| compound | space group | case | theory | remark | result |
|---|---|---|---|---|---|
| anatase (TiO₂) | - | Cu replacing Ti, charge +1, spin 2, about Cs symmetry, nucleus: Ti with 6 O at 1.84 to 2.28 Å, 3.32 Å from the atom with the most spin | DD-PBE0 on HSE06 geometries | not checked against measurements; a lower, rearranged state exists | e²qQ/h of ⁴⁷Ti 38.6 MHz |
| antiferrodistortive SrTiO₃ | - | Al replacing Ti, charge 0, spin 1/2, about C1 symmetry, nucleus: Ti with 6 O at 1.82 to 2.16 Å, 2.16 Å from the atom with the most spin | DFT-HSE06 | this charge is never the stable one; some of the distortion may be the host's own; the sign means little, as η is near 1 | e²qQ/h of ⁴⁷Ti 16.1 MHz; asymmetry of the EFG tensor 0.99 |
| m-ZrO₂ | - | Ti replacing Zr, charge -2, spin 1, about C1 symmetry, nucleus: Ti with 7 O at 2.15 to 2.35 Å, part of the defect and with the most spin | PBEsol on HSE06 geometries | not checked against measurements | e²qQ/h of ⁴⁷Ti -18.7 MHz |
| 4H-SiC | P63mc | interstitial Ti, 4H polytype, charge 0, spin 1, about Cs symmetry, nucleus: Ti with 6 C at 2.13 to 2.36 Å and 6 Si at 2.20 to 2.46 Å, part of the defect and with the most spin | PBEsol on HSE06 geometries | not checked against measurements; the ground state is unsure | e²qQ/h of ⁴⁷Ti 17.6 MHz |
| monoclinic HfO₂ | - | Ti replacing Hf complexed with an O vacancy defect, charge -2, spin 1, on the O site with 4 Hf at a mean 2.20 Å, about C1 symmetry, nucleus: Ti with 6 O at 2.13 to 2.29 Å, part of the defect and with the most spin | r²SCAN on HSE06 geometries | not checked against measurements; the sign means little, as η is near 1 | e²qQ/h of ⁴⁷Ti 16.6 MHz |
| β-Si₃N₄ | P6₃/m | Ti replacing Si, charge -2, spin 1, about Cs symmetry, nucleus: Ti with 5 N at 1.96 to 2.67 Å, part of the defect and with the most spin | DFT-HSE06 | not checked against measurements; the sign means little, as η is near 1 | e²qQ/h of ⁴⁷Ti -28.7 MHz; asymmetry of the EFG tensor 0.91 |
| diamond cubic Si | Fd3̄m | Ti interstitial, charge +2, spin 1, about C3v symmetry, nucleus: Ti with 10 Si at 2.48 to 2.81 Å, part of the defect and with the most spin | DFT-HSE06 | not checked against measurements; rough, as it's sensitive to the k-mesh | e²qQ/h of ⁴⁷Ti 17.2 MHz; asymmetry of the EFG tensor 0.00 |
| tetragonal rutile SnO₂ | - | Ti replacing Sn, charge +1, spin 1/2, about C2v symmetry, nucleus: Ti with 6 O at 1.85 to 2.21 Å, part of the defect, 2.21 Å from the atom with the most spin | DFT-HSE06 | not checked against measurements | e²qQ/h of ⁴⁷Ti -23.4 MHz; asymmetry of the EFG tensor 0.18 |